First-principles data

Formula, System, Method, Remark, Result
Ga on Hf's site near the interface of amorphous HfO2 on amorphous InGa3Zn2O8, "1.5 Å into the amorphous HfO2 from interface 2, at a site bonded to 6 O", hybrid DFT (HSE06), one site in one model; this method missed its lab check, "isotropic 17O hyperfine splitting constant of the atom bearing the most spin density, in the 0 charge state -44.3 MHz"
Ga on Hf's site near the interface of amorphous HfO2 on amorphous In3GaZn2O8, "0.7 Å into the amorphous HfO2 from interface 2, at a site bonded to 8 O", hybrid DFT (HSE06), one site in one model; this method missed its lab check, "isotropic 17O hyperfine splitting constant of the atom bearing the most spin density, in the 0 charge state -50.3 MHz"
interstitial-type O defect near the boundary of non-crystalline HfO2 on non-crystalline InGaZn4O7, "depth 0.1 Å in amorphous InGaZn4O7 measured from interface 2, 2 O bonds in the +2 charge state, 1 Ga + 1 Hf + 1 Zn bonds in the -2 charge state", hybrid DFT (HSE06), one site in one model; this method missed its lab check, "isotropic 17O hyperfine splitting constant of the atom bearing the most spin density, in the +1 charge state -48.2 MHz"